First-principles data

Formula, Symmetry, Method, Remark, ΔEf [eV per atom], expt.
Cd₃Hg₂Se₅, R3m, r²SCAN, -, -0.6, -
SrAg₂P₄, I4/mmm, mBEEF, doubtful: it includes the strain energy of another functional's geometry, -0.2, -
CdAg, I4₁/amd, MACE-MPA-0 (machine-learned potential), -, -0.1, "Ag0.5Cd0.5 (alloy, Pm-3m): formation enthalpy = -7.74 kJ/mol (304 K, liquid tin solution calorimetry)"
Mn₃Ru, Pm-3m, GAM, "doubtful: a missing or small moment may come from starting with too little spin, or none", 0.5, -
Ca₃GeO, Imma, TPSS, doubtful: it includes the strain energy of another functional's geometry, -1.6, -
Ti₃MoC₄, R-3m, HSE, -, -0.8, -
LaAuAl, Imm2, GGA-PBEsol, -, -0.8, -
Rb₄IBr₃F₄, Amm2, HSE, -, -1.9, -
GaB2NP2, P3m1, HSE, doubtful: it includes the strain energy of another functional's geometry, -0.5, -
Mo₂PtCu, Pmm2, r²SCAN, -, -0.1, -
Sr₂FeTaO₆, Fm-3m, GGA-PBEsol, not the ground state, -2.7, -
SrMgNI, P-3m1, r²SCAN, -, -1.0, -